Simulation summary

formula & symmetry & case & theory & lattice parameter along the a axis [Å] & b-axis length [Å] & cell parameter along the c axis [Å] & D$_{calc}$ [g/cm^3] & average nearest-neighbour interatomic distance [Å] & min. Si–1NN distance [Å] \\
\hline
monoclinic SnGe$_3$Si$_2$N$_8$ & No. 6 & (001)-plane biaxial strain: +1.5% & LDA & 7.970 & 3.104 & 7.985 & 4.890 & 1.792 & 1.740 \\